DFT results

HSE06+D3 run on thallium indium selenide (TlInSe₂) (R3m) finished: magnetic moment = 0.0 μB/atom
r2SCAN+rVV10 run on dysprosium sulfofluoride (DySF) (P4/nmm) (remark: 4f moments left out) finished: magnetic moment = 0.0 μB/atom
r2SCAN+rVV10 run on Sr3SnTe4 (R-3m) finished: magnetic moment = 0.0 μB/atom
r2SCAN+rVV10 run on ClO₃F (R3m) finished: magnetic moment = 0.0 μB/atom